DFT results

## a-SiO₂ (4.1 OH/nm²), band of the wag of CH2 bonded to C and Si (one mode per cell) at the reacting site after the step O-H* + O-Si(nPr)Cl2* → (O)2Si(nPr)Cl* + HCl (earlier: Si(nPr)Cl3 binds at O-H and loses Cl as HCl), 1.5 nm² cell
rev-vdW-DF2 results
remark: not checked against measurements; one small patch, and a learned potential made the glass; the product may have lower forms
IR intensity per cell with the field normal to the surface: 5.9 km/mol